First-principles data

We ran G₀W₀@HSE06 with spin-orbit coupling on KNa2CdBiO [Cmcm] (start: HSE06) and found that its classification margin from one-shot GW is 0.40 eV, its E_inv (G0W0, negative for inverted bands) is -0.85 eV and its persistent inversion energy in the single-shot GW approximation is -0.40 eV.

We ran r2SCAN meta-GGA on V2NiCu [P2/m] and found that its total magnetic moment per atom is 0.01 μ_B/atom.

When Mg3MnFe4Mo4O16 [C2/m] is calculated with r²SCAN+U, the E_f is -2.10 eV atom⁻¹.

We ran r2SCAN meta-GGA on Ba3B2Se6 [R-3c] and found that its bulk modulus B is 29 GPa.

We ran HSE06+D3 on C4H2O2N4Se9 [C2] and found that its calculated smallest direct band-gap energy Eg,dir is 2.79 eV, its density ρ is 3.50 g/cm³ and its energy above the convex hull of competing phases is 480 meV per atom.

When Al2TiO4 [Fd-3m] is calculated with r²SCAN+U, the density ρ is 3.87 g/cm³ and the energy above the convex hull of competing phases is 144 meV per atom.

We ran r2SCAN meta-GGA on Ti2NiB3 [Pmmm] and found that its bulk modulus B is 236 GPa.

When CuVMoI6 [P42/m] is calculated with r²SCAN+U+rVV10, the total magnetic moment per atom is 0.00 μ_B/atom.

We ran r²SCAN+rVV10 on Y2PtSe4 [P2_1/c] and found that its density ρ is 6.68 g/cm³ and its cohesive energy Ec is 5.16 eV atom⁻¹.

When InSnTe [R-3m] is calculated with r2SCAN meta-GGA, the shear modulus of elasticity is 12 GPa and the Young's modulus (Y) is 30 GPa.

When BiGeS4 [P21212] is calculated with r²SCAN+rVV10, the V/N is 25.5 Å³/atom.

When Ti2Mn3Sb [P-3m1] is calculated with r2SCAN meta-GGA, the bulk modulus B is 93 GPa.

When Rh2GeS5 [C2] is calculated with r²SCAN+rVV10, the energy above the convex hull of competing phases is 21 meV per atom and the cohesive energy Ec is 4.42 eV atom⁻¹.

When CrGa4Ge [C2/m] is calculated with r2SCAN meta-GGA, the density ρ is 6.00 g/cm³, the energy above the convex hull of competing phases is 53 meV per atom, the cohesive energy Ec is 3.15 eV atom⁻¹ and the N(EF) is 0.13 per eV per atom.

We ran HSE06 hybrid DFT on AuHfTiO5 [Pbcn] and found that its total magnetic moment per atom is 0.00 μ_B/atom.

When GeSb2S7 [P-421m] is calculated with r²SCAN+rVV10, the calculated E_gap is 1.29 eV.

When Fe9Al13Ge2 [P2/m] is calculated with r2SCAN meta-GGA, the bulk modulus B is 124 GPa.

When a (10-10)-oriented paraelectric barium aluminum oxide surface is calculated with r2SCAN meta-GGA, the surface energy γ is 1.35 J/m².

When HfCo3 [R-3m] is calculated with r2SCAN meta-GGA, the largest atomic magnetic moment is 1.63 Bohr magnetons, the saturation magnetic polarisation Js is 0.82 T, the magnitude of the spin polarization at the Fermi level is 53 % and the energy of the lowest non-ferromagnetic order relative to the ferromagnetic state is 33 meV per magnetic atom. In the lab, HfCo3 (C15, Fd-3m) shows a saturation moment per atom of 0.09 μB.

When Al7Si8 [P2/m] (no spin) is calculated with r2SCAN meta-GGA, the density ρ is 2.44 g/cm³, the cohesive energy Ec is 4.07 eV atom⁻¹ and the N(EF) is 0.207 per eV per atom.

When orthorhombic germanium(II) sulfide [Pnma] is calculated with r²SCAN+rVV10, the bulk modulus B is 31 GPa. When it is measured, the bulk modulus is 40.7 GPa (alpha-SnS type).

We ran r²SCAN+U on LiZn2CoMn2O8 [C222_1] and found that its E_f is -1.82 eV atom⁻¹.

We ran r2SCAN meta-GGA on BaIrTe3 [Pc] and found that its V/N is 34.1 Å³/atom.

We ran r2SCAN meta-GGA on Li9Ca2AlNF13 [I4/mmm] and found that its total magnetic moment per atom is 0.00 μ_B/atom.